DFT results

A substitutional C impurity at the O site in monoclinic hafnium(IV) oxide in P21/c, no. 14 (O sublattice position coordinated by 3 Hf atoms, mean separation 2.08 Å, total spin magnetization 0 μB (charge state +4), 1 μB (charge state +3), metastable state of the +3 defect) was studied in hybrid DFT (HSE06) (remark: it has rearranged away from the named sites; such energies were too low in their lab check), where its vertical transition energy for radiative electron capture, initial charge state +4 equals 1.60 eV and its E_opt (vertical), electron photoionization to the conduction band from charge +3 equals 4.26 eV.